DFT results

HfZr3CN3 in Pm-3m by HISS => density of states within about 0.4 eV of the Fermi level 0.246 states/eV per atom
PtCaGe (001) in P213, 12.9 Å thick by r2SCAN meta-GGA => calculated band gap 0.00 eV